Calculated properties

Sb2AsS2 (C2/m, no. 12)
functional: HSE06+SOC
Seebeck coefficient S of the undoped material at room temperature along the principal axis of lowest conductivity: 146 μV/K
Seebeck coefficient S of the undoped material at 600 K along the principal axis of lowest conductivity: 102 μV/K
Seebeck coefficient S of the undoped material at 900 K along the principal axis of lowest conductivity: 92 μV/K